Simulation summary

Crystal  Symmetry  Case  Functional  Remark  Calculated energy gap [eV]
FeTeSe(100) slab  Pmn2$_1$  7.4 Å slab  PBEsol  doubtful  0.00